According to PBEsol on HSE06 geometries, a vacancy of Al next to a vacancy of O in theta-Al2O3 (C2/m) (charge +2, spin 3/2, on the Al site with 4 O at a mean 1.77 Å and the O site with 3 Al at a mean 1.83 Å, about Cs symmetry) (remark: the ground state is unsure) has a net spin magnetization summed over all Al sites of -0.03 electrons and a net spin magnetization summed over all O sites of 3.03 electrons.